Q: What does HSE06 (partly with r2SCAN force constants) + T-matrix and Boltzmann transport give for Mo replacing Ga (Mo_{Ga}) in GaAs (1×10²⁰ cm⁻³ of defects in the -1 charge state, neglecting phonon-carrier scattering) (remark: the same calculation in r2SCAN missed its lab check on dopants that give free carriers; the change in the bonds probably reaches beyond the atoms calculated; from a small supercell, whose images affect the defect strongly)?
A: The lattice thermal conductivity at room temperature with defect scattering from the mass difference only is 43.1 W/mK.

Task: estimate the r2SCAN + T-matrix and Boltzmann transport result for Mg replacing C (Mg_{C}) in 4H-SiC (P6₃mc) (4H phase, quasicubic C site, charge-neutral, Mg displaced into an interstitial–vacancy-like configuration, defect density 1e20 cm⁻³, direction-averaged) (remark: this method missed its lab check).
Answer: lattice thermal conductivity at room temperature with defect scattering from the mass difference only 390 W/mK and lattice thermal conductivity at room temperature with defect scattering from force-constant changes only 168 W/mK

Q: What does r2SCAN + T-matrix and Boltzmann transport give for Pb replacing Ga (Pb_{Ga}) in GaN (defect charge +1, conc. 1E20 cm-3, w/o free-carrier scattering, directional avg.) (remark: this method missed its lab check on dopants that give free carriers; the defect's scattering is probably a little low)?
A: The κ_lat at room temperature with boundary scattering (L = 20 nm) is 16.7 W/mK, the κ_lat at room temperature with boundary scattering (L = 100 nm) is 35.8 W/mK and the κ_lat at room temperature with boundary scattering (L = 1000 nm) is 60.6 W/mK.

Task: estimate the r2SCAN + T-matrix and Boltzmann transport result for Fe replacing Zn (Fe_{Zn}) in ZnInGaO₄ (R3m) (ordered structure, charge state +1, 5 unpaired electrons, phonon-carrier scattering neglected, defect concentration 1×10²⁰ cm⁻³, directionally averaged) (remark: this method missed its lab check on dopants that give free carriers; leaves out scattering by the defect's spin or reorientation; the real, disordered material conducts heat much less well).
Answer: lattice thermal conductivity at room temperature with defect scattering from the mass difference only 24.7 W/mK

Q: What does r2SCAN + T-matrix and Boltzmann transport give for Ge replacing Mg (Ge_{Mg}) in MgO (1×10²⁰ cm⁻³ of defects in the +2 charge state, neglecting phonon-carrier scattering) (remark: this method missed its lab check on dopants that give free carriers)?
A: The lattice thermal conductivity at room temperature with defect scattering from the mass difference only is 45.3 W/mK.

Task: estimate the HSE06 (partly with r2SCAN force constants) + T-matrix and Boltzmann transport result for Zn replacing Be (Zn_{Be}) in wurtzite BeO (P6₃mc) (neutral defects, 1 × 10²⁰ cm⁻³, directionally averaged) (remark: the same calculation in r2SCAN missed its lab check).
Answer: κ_lat at room temperature with boundary scattering (L = 20 nm) 46.1 W/mK, κ_lat at room temperature with boundary scattering (L = 100 nm) 99.5 W/mK and κ_lat at room temperature with boundary scattering (L = 1000 nm) 149 W/mK

Q: What does PBEsol (partly with r2SCAN force constants) + T-matrix and Boltzmann transport give for a Ni interstitial (Niᵢ) in AlN (neutral defects, 1 × 10²⁰ cm⁻³, directionally averaged) (remark: the same calculation in r2SCAN missed its lab check)?
A: The κ_lat at room temperature with defect-induced IFC changes alone (defect mass set to zero) is 197 W/mK.

Q: What does PBEsol (partly with r2SCAN force constants) + Boltzmann transport (3- and 4-phonon and isotope scattering) give for ZnO (orientationally averaged) (remark: not checked against measurements)?
A: The κ_lat at room temperature with boundary scattering (L = 20 nm) is 10.3 W/mK, the κ_lat at room temperature with boundary scattering (L = 100 nm) is 20.8 W/mK and the κ_lat at room temperature with boundary scattering (L = 1000 nm) is 34.8 W/mK.

Task: estimate the HSE06 (partly with r2SCAN force constants) + T-matrix and Boltzmann transport result for Y on In's site in bixbyite In2O3 (Ia-3) (C2-symmetric In site, neutral, 1e20 defects/cm³) (remark: the same calculation in r2SCAN missed its lab check).
Answer: lattice thermal conductivity at room temperature with defect scattering from the mass difference only 12.7 W/mK and lattice thermal conductivity at room temperature with defect scattering from force-constant changes only 12.6 W/mK

Task: estimate the PBEsol (partly with r2SCAN force constants) + T-matrix and Boltzmann transport result for interstitial Si in zinc-blende AlAs (F-43m) (charge +2, no free-carrier scattering) (remark: the same calculation in r2SCAN missed its lab check on dopants that give free carriers; the defect's scattering is probably a little low).
Answer: lattice thermal conductivity at room temperature for a defect concentration of 1 × 10¹⁷ cm⁻³ 70.3 W/mK, κph (T = 300 K, n_def = 1 × 10¹⁸ cm⁻³) 68.1 W/mK, phononic thermal conductivity at room temperature with 1 × 10¹⁹ defects per cubic centimetre 55.2 W/mK, lattice contribution to the thermal conductivity at room temperature with 1 × 10²⁰ defects per cm³ 27.4 W/mK and lattice thermal conductivity (LTC) with 1 × 10^21 defects/cm^3 at room temperature 10.5 W/mK

Q: What does PBEsol (partly with r2SCAN force constants) + T-matrix and Boltzmann transport give for As replacing Al (As_{Al}) in alpha-Al₂O₃ (R3̄c) (charge state 0, orientational average) (remark: the same calculation in r2SCAN missed its lab check)?
A: The lattice thermal conductivity at room temperature for a defect concentration of 1 × 10¹⁷ cm⁻³ is 36.4 W/mK, the κph (T = 300 K, n_def = 1 × 10¹⁸ cm⁻³) is 36.3 W/mK, the phononic thermal conductivity at room temperature with 1 × 10¹⁹ defects per cubic centimetre is 35.0 W/mK, the lattice contribution to the thermal conductivity at room temperature with 1 × 10²⁰ defects per cm³ is 27.9 W/mK and the lattice thermal conductivity (LTC) with 1 × 10^21 defects/cm^3 at room temperature is 14.9 W/mK.

Task: estimate the PBEsol (partly with r2SCAN force constants) + T-matrix and Boltzmann transport result for C replacing O (C_{O}) in alpha-Ga₂O₃ (R3̄c) (q = +4, C relaxed off-site to a vacancy–interstitial-like geometry, no electron–phonon scattering, defect density 1e20 cm⁻³, isotropic average) (remark: the same calculation in r2SCAN missed its lab check on dopants that give free carriers; the defect's scattering is probably a little low).
Answer: lattice thermal conductivity at room temperature with defect scattering from force-constant changes only 9.09 W/mK